{"compound": "atomic C coadsorbed with 5.9 preadsorbed N atoms per nm² on Ru(0001)", "system": "in-plane cell area 1.02 nm²", "method": "optB88-vdW//rev-vdW-DF2", "remark": "the same calculation in rev-vdW-DF2 missed its lab check on clean surfaces", "formation energy ΔEf with respect to gaseous CH4 and H2 [eV]": 2.22, "change in adsorbate binding energy from the clean surface (positive = weakened, negative = strengthened) [eV]": 1.07}
{"compound": "N on O's site in amorphous In-Ga-Zn oxide (In:Ga:Zn = 3:1:2)", "system": "at an O site originally bonded to In at 2.07 Å, In at 2.13 Å, In at 2.15 Å, Fermi level at the conduction band minimum, against ½N2 and ½O2", "method": "r2SCAN meta-GGA", "remark": "a learned potential made the glass; not checked against measurements, and a related check on crystals missed; one site in one model; in a larger cell the conduction band may take its electrons", "energy of formation for charge state -1 [eV]": 5.09}
{"compound": "F occupying the oxygen site in amorphous 2:2:1 In-Ga-Zn oxide", "system": "O site coordinated by one Ga (1.93 Å), two In (2.09, 2.15 Å) and one Zn (2.15 Å) in the pristine host, Fermi level at CBM, relative to ½F2 and ½O2", "method": "r2SCAN meta-GGA", "remark": "a learned potential made the glass; not checked against measurements; one site in one model; includes a lasting rearrangement of the glass", "energy of formation for charge state -1 [eV]": 0.57}
{"compound": "SiFN(CH3)2 adsorbed on Si-terminated NbSi2(10-12)", "method": "rev-vdW-DF2", "remark": "this method missed its lab check", "E_form relative to CH4, NH3, SiH4, HF and H2 gases [eV]": -0.99}
{"compound": "AlCpI adsorbed on Al/Co-terminated CoAl(110)", "method": "optB88-vdW//rev-vdW-DF2", "remark": "the same calculation in rev-vdW-DF2 missed its lab check", "formation energy (reference phases: Al(s), CH4(g), HI(g), H2(g)) [eV]": 1.90}
{"compound": "interstitial O2 molecule in amorphous In-Ga-Zn oxide (In:Ga:Zn = 3:1:1)", "system": "void-edge site that at charge 0 holds triplet O2 bound end-on to In, O–In = 2.59 Å, distal O not bonded to a metal, Fermi energy at the conduction band bottom, O2 gas as reference", "method": "HISS", "remark": "a learned potential made the glass; not checked against measurements, and a related check on crystals missed; without dispersion; one site in one model; includes a lasting rearrangement of the glass", "energy of formation for charge state -1 [eV]": 0.11, "energy of formation for charge state -2 [eV]": -0.51}
{"compound": "CHCCH adsorbed on the N/Ti-terminated TiN(100) surface", "method": "rev-vdW-DF2", "remark": "this method missed its lab check", "formation energy ΔEf with respect to gaseous CH4 and H2 [eV]": 5.20}
{"compound": "one F atom replacing one O atom in a-InGaZnO4 at a reduced density of 4.75 g/cm³", "system": "EF = EC, relative to ½F2 and ½O2, O site bonded in the pristine host to Zn at 1.95, 2.00 and 2.05 Å and In at 2.06 Å", "method": "DD-PBE0", "remark": "a learned potential made the glass; not checked against measurements; one site in one model", "energy of formation for charge state +1 [eV]": -0.48, "energy of formation for charge state -1 [eV]": 0.20}